Computed values

1. interstitial F atom at the asymmetric Σ75 interface joining (3 -4 0) and (2 -11 10) faces of fcc Cu grains, 52.2° misorientation, site at rank 2 of 62 in descending stability according to a machine-learned interatomic potential, solute atoms per area 1.04 nm⁻²: RPBE (remark: not checked against measurements; the solute changed the boundary's structure) segregation energy E$_{seg}$, referenced to the lowest-energy site in bulk Cu (negative means segregation is favorable) -0.93 eV